Simulation summary

MnSbSe2I in C2/m, at 300 K by r²SCAN+rVV10 → frequency at 50% cumulative lattice thermal conductivity 35 cm⁻¹, frequency at 90% cumulative lattice thermal conductivity 99 cm⁻¹
tetragonal copper selenophosphate (Cu3PSe4) in I-42m, No. 121 by r²SCAN + spin-orbit coupling (remark: The undoped crystal's own electrons and holes change the coefficient by 10 μV/K or more up to 10¹⁸ per cm³ at 300 K, up to 10¹⁹ at 600 K and up to 10²⁰ at 900 K, and the second set's often at heavier doping and lower temperature too. Those values, of which some even have their sign reversed, hang on the gap, and on giving electrons and holes the same relaxation time. r2SCAN usually makes a gap too narrow. HSE06 gives these bands a gap of 0.89 eV) → undoped electrical conductivity over relaxation time along the a axis at room temperature 0.021 ×10¹⁸ per Ω m s, undoped electrical conductivity over relaxation time along the a axis at 600 K 0.70 ×10¹⁸ per Ω m s, undoped electrical conductivity over relaxation time along the a axis at 900 K 3.0 ×10¹⁸ per Ω m s, σ_cc/τ at zero doping and T = 300 K 0.019 ×10¹⁸ per Ω m s, σ_cc/τ at zero doping and T = 600 K 0.62 ×10¹⁸ per Ω m s, σ_cc/τ at zero doping and T = 900 K 2.4 ×10¹⁸ per Ω m s
tetragonal BaNdCuO2(BO3) in P4bm, No. 100, at a temperature of 300 K by r2SCAN → frequency at 50% cumulative lattice thermal conductivity 57 cm⁻¹, frequency at 90% cumulative lattice thermal conductivity 263 cm⁻¹
monoclinic C8H6Br2HgN4 in P21/c, No. 14, conduction electrons by r²SCAN + spin-orbit coupling → Seebeck coefficient α for a doping density of 1e+18/cm³ at 600 K -715 μV K⁻¹, Seebeck coefficient α for a doping density of 1e+19/cm³ at 600 K -516 μV K⁻¹, Seebeck coefficient α for a doping density of 1e+20/cm³ at 600 K -317 μV K⁻¹, Seebeck coefficient α for a doping density of 1e+21/cm³ at 600 K -110 μV K⁻¹
rhombohedral CdGa4P4S in R3m, No. 160, at a temperature of 300 K by r2SCAN → median mean free path of heat carriers 140 nm, median phonon group velocity (heat-carrying modes) 2.6 km/s, median phonon lifetime (heat-carrying modes) 57 ps
monoclinic SrCdB2O5 in C2/c, No. 15, at a temperature of 600 K by r2SCAN → phonon thermal conductivity along the a axis 1.4 W/mK, κ_L,b 1.3 W/mK, LTC along the c-axis 1.3 W/mK
Hf2Ni2AlBi in I-42d by r2SCAN → maximum longitudinal piezoelectric coefficient e_33* 0.06 C/m2, max. longitudinal piezo coefficient d 0.4 pC/N, max. piezo charge constant d (shear mode) 1.0 pC/N, absolute hydrostatic piezoelectric constant d_h 0.0 pC/N, longitudinal piezoelectric g constant maximised over direction 1.8 mV m/N, maximum thickness-mode electromechanical coupling coefficient k_t² 0.0 %
LaTe2 in Pma2 by PBEsol + spin-orbit coupling → plasma energy ħω_p 4.5 eV, RMS Fermi speed 1.08 ×10⁶ m/s, electronic density of states N(E_F) for both spin directions 0.21 per eV per atom, λ_ep 0.59, λ_tr 0.95, phonon energy at 50% of the integrated transport EPC strength λ_tr 6.8 meV